Computed values

Q: What does DFT-LDA give for a Hf substitutional on Ti in half-Heusler PtSnTi (1-in-8 replacement)?
A: The calculated widest gap near the Fermi level is 0.779 eV and the calculated gap between filled and empty levels is 0.779 eV.

Q: What does GGA-PBEsol give for the (101) surface plane of tetrataenite (FeNi) (8.1 Å thick film)?
A: The work function is 5.05 eV.

Task: estimate the GGA-PBEsol result for CaCu4Zn (space group P-6m2) (remark: doubtful).
Answer: energy of mixing from CaCu5 and CaZn5 in the P6/mmm structure -11.57 meV/atom

Task: estimate the GGA-PBEsol result for a vanadium substitutional on Si (site 2 of 2) in HfO8Si2Zr (space group Cm) (25% V-doped).
Answer: net spin moment of the cell 1 μB and largest spin moment on one atom 0.662 μB

Q: What does GGA-PBE give for titanium monosilicide (100) (space group Cmmm) (7.2 Å thick film)?
A: The density of states within about 0.2 eV of the Fermi level is 0.686 states/eV per atom.

Task: estimate the GGA-PBE result for O4SnTi (space group I41md).
Answer: volume 11.7 Å³ per atom

Task: estimate the AM05 result for a neutral Si vacancy in zinc-blende SiGe (space group F-43m) (54-atom cell, Si-rich) (remark: doubtful: it includes the strain energy of another functional's geometry).
Answer: defect formation energy 2.11 eV

Task: estimate the MACE-MPA-0 (machine-learned potential) result for InO3Ti (space group R3c).
Answer: volume 11.8 Å³ per atom

Task: estimate the GGA-PBE result for CdSSe2TeZn3 (space group Cmm2).
Answer: volume 25.6 Å³ per atom

Task: estimate the GGA-PBEsol result for Al2AsO8P (space group I-4) (remark: doubtful: it includes the strain energy of another functional's geometry).
Answer: energy of formation -2.37 eV per atom

Task: estimate the rev-vdW-DF2 result for Pt2SSe3 (space group Pm).
Answer: density of states within about 0.4 eV of the Fermi level 0.232 states/eV per atom

Task: estimate the GGA-PBEsol result for Al2RhRu (110) (space group P4/mmm) (6.3 Å thick film).
Answer: work function 4.81 eV

Task: estimate the r²SCAN result for Al2PSb (11-20) (space group P3m1) (14.3 Å thick film).
Answer: mean distance to the nearest neighbour 2.428 Å, distance between the film's outermost nuclei 13.36 Å and shortest distance between two atoms 2.303 Å

Task: estimate the GGA-PBE result for Mo2Ta2W (010) (space group Cm) (4.5 Å thick film).
Answer: work function 4.53 eV

Q: What does GGA-PBEsol give for a neutral Hf vacancy (4-fold site) in Hf8C5 (space group R-3m) (26-atom cell)?
A: The density of states within about 0.4 eV of the Fermi level is 0.505 states/eV per atom.

Task: estimate the GGA-PBE result for GeNiPtSi (100) (space group Pmn21) (8.7 Å thick film) (remark: doubtful: it includes the strain energy of another functional's geometry).
Answer: surface energy 1.39 J/m²

Q: What does PET-OMat-S (machine-learned potential) give for CdMnSeTe (11-20) (space group R3m) (6.5 Å thick film) (remark: not the ground state)?
A: The surface energy is 0.26 J/m².

Q: What does GGA-PBEsol give for Zn5S3Se2 (space group R3m)?
A: The calculated band gap is 1.47 eV.

Q: What does r²SCAN give for a neutral Fe-on-Co antisite in CoFe (space group R-3m) (32-atom cell, Fe-rich growth conditions) (remark: doubtful: it includes the strain energy of another functional's geometry)?
A: The defect formation energy is 0.25 eV.

Q: What does GGA-PBEsol give for La2Cl3Br3 (space group Pm)?
A: The lattice constant a is 7.470 Å, the lattice constant b is 4.376 Å, the lattice constant c is 7.734 Å and the β of the conventional cell is 118.1 °.

Task: estimate the GGA-PBE result for a neutral Ta-on-Mo antisite (site 1 of 2) in MoN2Ta (space group P-3m1) (32-site supercell, all Δμ = 0 relative to the elemental phases).
Answer: defect formation energy -1.05 eV

Q: What does GGA-PBE give for a B substitutional on Si (site 1 of 2) in hafnium silicate (space group P21) (1-in-4 replacement)?
A: The calculated widest gap near the Fermi level is 4.094 eV and the calculated gap between filled and empty levels is 0.281 eV.
In the lab, undoped HfSiO4 (amorphous) shows a band gap of 6.0 eV.

Q: What does DFT-LDA give for a Pb substitutional on In in InLaPt (space group P-62m) (16.7% Pb-doped)?
A: The density of states within about 0.4 eV of the Fermi level is 0.635 states/eV per atom.

Q: What does GGA-PBE give for AsGaInSb (space group P3m1)?
A: The density of states within about 0.4 eV of the Fermi level is 0.119 states/eV per atom.